germanium, vacancy-phosphorus pair (Vac_Ge–P_Ge), total spin moment of 0 μB in the -1 charge state and 1 μB in the -2 charge state
functional: HISS
remark: the spin is unsure; such values missed their lab check
luminescence band width at 0 K for capture of an electron by the defect with charge -1: 0.09 eV
full width at half maximum of the emission band at 0 K for hole capture at charge -2: 0.06 eV

beta-gallia in C2/m, hydrogen-carbon pair (H_i–C_O), O site type: 3 × Ga at mean 1.91 Å, spin polarization 0 μB at q = +3 and 1 μB at q = +2, metastable minimum used for q = +3
functional: DD-r2SCAN
remark: it has rearranged away from the named sites; one charge is never the lowest (negative U); the host also self-traps holes; such values missed their lab check
full width at half maximum of the emission band at 0 K for hole capture at charge +2: 0.59 eV

hexagonal lanthanum(III) oxide, antimony replacing lanthanum, total spin moment of 0 μB in the 0 charge state and 1 μB in the -1 charge state
functional: DD-r2SCAN
remark: one charge is never the lowest (negative U); the host also self-traps holes; such values missed their lab check
full width at half maximum of the emission band at 0 K for hole capture at charge -1: 0.48 eV

magnesia, cobalt replacing magnesium, spin-polarized, total moment 2 μB at charge state +1 and 3 μB at charge state 0, not the lowest-energy structure but a metastable one at charge state +1
functional: DD-r2SCAN
remark: a lower electronic state was found; such values missed their lab check
luminescence band width at 0 K for capture of an electron by the defect with charge +1: 0.84 eV

corundum (aluminium oxide), carbon replacing oxygen, spin-polarized, total moment 0 μB at charge state +6 and 1 μB at charge state +5, not the lowest-energy structure but a metastable one at charge state +5
functional: HISS
remark: it has rearranged away from the named sites; one charge is never the lowest (negative U); the same atoms are lower as another defect; an unsure charge correction; such values missed their lab check
luminescence band width at 0 K for capture of an electron by the defect with charge +6: 0.76 eV
full width at half maximum of the emission band at 0 K for hole capture at charge +5: 0.74 eV

C in Fd-3m, Y on C's site, net spin 1 μB at charge 0 and 0 μB at charge -1
functional: r²SCAN
remark: such values missed their lab check
luminescence band width at 0 K for capture of an electron by the defect with charge 0: 0.21 eV

β-silicon nitride in P6_3/m, silicon-aluminum pair (Si_N–Al_Si), N site type: 3 × Si at mean 1.73 Å, spin polarization 1 μB at q = +3 and 0 μB at q = +2, metastable minimum used for q = +3
functional: HSE
remark: it has rearranged away from the named sites; one charge is never the lowest (negative U); such values missed their lab check
luminescence band width at 0 K for capture of an electron by the defect with charge +3: 0.62 eV

aluminum nitride, osmium replacing aluminum, total spin moment of 2 μB in the +3 charge state and 1 μB in the +2 charge state
functional: r²SCAN
remark: such values missed their lab check
luminescence band width at 0 K for capture of an electron by the defect with charge +3: 0.45 eV

4H-silicon carbide, vacancy-magnesium pair (Vac_Si–Mg_Si), Si_k–Si_k site pair, M(q = 0) = 0 μ_B, M(q = -1) = 1 μ_B, with the q = -1 state metastable
functional: r²SCAN
remark: the same atoms are lower as another defect; the spin is unsure; may be a broken-symmetry spin state; such values missed their lab check
luminescence band width at 0 K for capture of an electron by the defect with charge 0: 0.34 eV
full width at half maximum of the emission band at 0 K for hole capture at charge -1: 0.38 eV

α-quartz silicon dioxide, vacancy-magnesium pair (Vac_O–Mg_Si), spin-polarized, total moment 1 μB at charge state -1 and 0 μB at charge state -2, not the lowest-energy structure but a metastable one at charge state -2
functional: r²SCAN
remark: such values missed their lab check
full width at half maximum of the emission band at 0 K for hole capture at charge -2: 0.66 eV

rutile stannic oxide, gold replacing tin, total spin moment of 0 μB in the +1 charge state and 1 μB in the 0 charge state
functional: HISS
remark: such values missed their lab check
full width at half maximum of the emission band at 0 K for hole capture at charge 0: 0.60 eV

rutile titania in P4_2/mnm, mercury replacing titanium, spin-polarized, total moment 0 μB at charge state 0 and 1 μB at charge state -1, not the lowest-energy structure but a metastable one at charge state 0
functional: DD-r2SCAN
remark: one charge is never the lowest (negative U); depends on the cell's size; such values missed their lab check
luminescence band width at 0 K for capture of an electron by the defect with charge 0: 0.61 eV

gallium(III) nitride, vacancy-phosphorus pair (Vac_Ga–P_N), total spin moment of 1 μB in the -2 charge state and 0 μB in the -3 charge state
functional: DD-r2SCAN
remark: the same atoms are lower as another defect; such values missed their lab check
full width at half maximum of the emission band at 0 K for hole capture at charge -3: 0.35 eV

monoclinic hafnium dioxide, nitrogen-titanium pair (N_i–Ti_Hf), spin-polarized, total moment 0 μB at charge state -1 and 1 μB at charge state -2, not the lowest-energy structure but a metastable one at charge state -2
functional: DD-r2SCAN
remark: one charge is never the lowest (negative U); one vibration describes it poorly; the host also self-traps holes; such values missed their lab check
full width at half maximum of the emission band at 0 K for hole capture at charge -2: 0.43 eV

zinc-blende Si0.5Ge0.5, oxygen-vacancy pair (O_i–Vac_Ge), chemically ordered alloy, total spin moment of 1 μ_B in the -1 charge state and 0 μ_B in the -2 charge state
functional: DD-r2SCAN
remark: the same atoms are lower as another defect; such values missed their lab check
full width at half maximum of the emission band at 0 K for hole capture at charge -2: 0.11 eV

ZrSiO4 in I41/amd, P on Si's site, net spin 1 μB at charge -2 and 0 μB at charge -3, in a metastable form at charge -3
functional: HISS
remark: one charge is never the lowest (negative U); a lower electronic state was found; such values missed their lab check
full width at half maximum of the emission band at 0 K for hole capture at charge -3: 0.58 eV

silicon, tin-selenium pair (Sn_Si–Se_Si), total spin moment of 0 μB in the +2 charge state and 1 μB in the +1 charge state
functional: HSE
remark: such values missed their lab check
luminescence band width at 0 K for capture of an electron by the defect with charge +2: 0.06 eV
full width at half maximum of the emission band at 0 K for hole capture at charge +1: 0.07 eV

IGZO in P2/m, vacancy-hafnium pair (Vac_Ga–Hf_In), ordered cation arrangement, at the In site with 6 O nearest neighbours, mean distance 2.19 Å, net magnetization 2 μB in charge state 0 and 1 μB in charge state -1
functional: DD-r2SCAN
remark: one charge is never the lowest (negative U); such values missed their lab check
luminescence band width at 0 K for capture of an electron by the defect with charge 0: 0.51 eV
full width at half maximum of the emission band at 0 K for hole capture at charge -1: 0.39 eV

cubic indium sesquioxide, manganese replacing indium, In site type: 6 × O at mean 2.18 Å, spin polarization 3 μB at q = +1 and 4 μB at q = 0, metastable minimum used for q = 0
functional: HSE
remark: the host also self-traps holes; such values missed their lab check
full width at half maximum of the emission band at 0 K for hole capture at charge 0: 0.49 eV

tetragonal strontium titanium oxide in I4/mcm, iridium replacing titanium, total spin moment of 2 μB in the +1 charge state and 1 μB in the 0 charge state
functional: DD-r2SCAN
remark: depends on the cell's size; may include a distortion of the host itself; such values missed their lab check
luminescence band width at 0 K for capture of an electron by the defect with charge +1: 0.55 eV

C-type yttrium(III) oxide, bismuth replacing yttrium, at the Y site with 6 O neighbors (average distance 2.28 Å), spin moment 0 μB in the 0 charge state and 1 μB in the -1 charge state
functional: r²SCAN
remark: one charge is never the lowest (negative U); the host also self-traps holes; such values missed their lab check
full width at half maximum of the emission band at 0 K for hole capture at charge -1: 0.47 eV

ordered Hf0.5Zr0.5O2 in Pc, germanium replacing hafnium, total spin moment of 1 μB in the -1 charge state and 0 μB in the -2 charge state
functional: r²SCAN
remark: one charge is never the lowest (negative U); the host also self-traps holes; such values missed their lab check
full width at half maximum of the emission band at 0 K for hole capture at charge -2: 0.55 eV

cadmium telluride, ruthenium replacing cadmium, spin-polarized, total moment 1 μB at charge state +1 and 2 μB at charge state 0, not the lowest-energy structure but a metastable one at charge state 0
functional: DD-r2SCAN
remark: a lower electronic state was found; such values missed their lab check
luminescence band width at 0 K for capture of an electron by the defect with charge +1: 0.10 eV
full width at half maximum of the emission band at 0 K for hole capture at charge 0: 0.10 eV

cubic Sc2O3 in Ia-3, Mg on Sc's site, on the Sc site with 6 O neighbours at a mean 2.12 Å, net spin 1 μB at charge 0 and 0 μB at charge -1, in a metastable form at charge -1
functional: HISS
remark: the same atoms are lower as another defect; such values missed their lab check
luminescence band width at 0 K for capture of an electron by the defect with charge 0: 0.66 eV